Task: estimate the HISS result for the (11-20) surface of CoNi3Cu2 (space group P3m1) (4.9 Å film).
Answer: work function Φ 4.25 eV

Task: estimate the DFT (PBEsol) result for the (11-20) face of Ru2Ni2Cu3 intermetallic (space group No. 160) (thickness t = 6.4 Å).
Answer: work function Φ 4.64 eV

Task: estimate the TM result for the (110) face of MgRh3In2 intermetallic (space group No. 123) (thickness t = 6.7 Å).
Answer: work function Φ 4.52 eV

Task: estimate the MS-B86bl result for the (111) surface of L12 AgCu3 (space group Pm-3m) (6.4 Å film).
Answer: work function Φ 4.62 eV

Q: What does r2SCAN+rVV10 give for the (100) face of Ir3Rh intermetallic (space group No. 139) (thickness t = 3.8 Å)?
A: The work function Φ is 5.65 eV.

Q: What does DFT-LDA give for the (010) face of Rb4Hg2O (rubidium mercury oxide) (space group No. 12) (thickness t = 4.2 Å)?
A: The work function Φ is 2.33 eV.

Task: estimate the DFT (r2SCAN) result for the (010) face of ZrNb2C3 (zirconium niobium carbide) (space group No. 71) (thickness t = 4.5 Å).
Answer: work function Φ 3.08 eV

Q: What does vdW-DF2 give for the (100) surface of Ti2VSi2 (space group P4/mbm) (9.6 Å film) (remark: doubtful)?
A: The work function Φ is 4.39 eV.

Q: What does DFT (PBEsol) give for the (100) surface of Nb2IrSi2 (space group P4/mbm) (6.1 Å film)?
A: The work function Φ is 4.50 eV.

Task: estimate the DFT (r2SCAN) result for the (001) face of CaMn4Ge6 (calcium manganese germanide) (space group No. 121) (thickness t = 13.1 Å) (remark: doubtful).
Answer: work function Φ 4.70 eV

Q: What does DFT (r2SCAN) give for the (110) surface of TaMoO4 (space group I41md) (9.7 Å film)?
A: The work function Φ is 5.16 eV.

Q: What does BEEF-vdW give for the (11-20) face of CrV2MoN4 (chromium vanadium molybdenum nitride) (space group No. 156) (thickness t = 6.8 Å)?
A: The work function Φ is 4.23 eV.